Calculated properties

bare copper(111), trichloro(cyclopentadienyl)hafnium adsorbed on a full inhibitor layer of acetylacetone (enol) (bound by Hacac → C5H7O2* + ½ H2; 2.7 per nm²), 1.48 nm² cell by transition-state theory on optB88-vdW//r2SCAN+rVV10 (remark: not checked against measurements; it binds more strongly between the inhibitors; rates may be too high at low temperature; the inhibitors move aside, over an unknown barrier; with estimated vibrations) => Arrhenius activation energy of molecular desorption (250 °C) 0.75 eV, log10 of the rate constant of molecular desorption in s⁻¹ (150 °C) 9.3, log10 of the rate constant of molecular desorption in s⁻¹ (250 °C) 11.0, log10 of the rate constant of molecular desorption in s⁻¹ (350 °C) 12.1
gallium arsenide (GaAs) in F-43m, in tension along [100], other stresses relaxed by PBEsol (remark: not checked against measurements) => engineering tensile strain at the peak stress 28.8 %
sublimation Ga2(hmds)2(C7H17N2)2H2(s) → Ga2(hmds)2(C7H17N2)2H2(g) (C7H17N2 has SMILES CN(C)CC(C)(C)C[NH-]), molecular crystal, space group P21/c, 2 formula units per primitive cell by r2SCAN-D4//rev-vdW-DF2 (remark: the same calculation in rev-vdW-DF2 missed its lab check on differences between like compounds) => static sublimation energy (no vibrations) 159.3 kJ/mol, sublimation enthalpy at 298 K (estimated as the static energy minus 2RT) 154.4 kJ/mol, D4 dispersion part of the static sublimation energy 119.9 kJ/mol
amorphous In-Ga oxide (In:Ga = 3:1), O atom (bonded to 4 In; 3.67 Å from the defect) at an O vacancy holding one H (charge +1; as H on metal; the missing O was bonded to 3 In and 1 Ga; nearest metals In at 2.0 Å, In at 2.2 Å, In at 2.3 Å, Ga at 2.9 Å and In at 3.7 Å) by LAK on r2SCAN geometries (remark: such values missed their lab check; a learned potential made the glass; the sign means little, as η is near 1) => quadrupole coupling C_Q of ¹⁷O -1.52 MHz